DFT results

DFT (r2SCAN) run on Zn solute at the Σ17 (530)[001] symmetrical tilt GB in bcc Mo, solute coverage of one atom per 0.87 nm² (remark: not checked against measurements) finished: solute energy at the most stable free-surface site on either side of the fracture, relative to substitutional solution in bulk Mo (negative = segregates) = -1.78 eV